Simulation summary

Task: estimate the HSE12s result for Ga5PBi3Sb (space group No. 160).
Answer: volume 28.9 Å³ per atom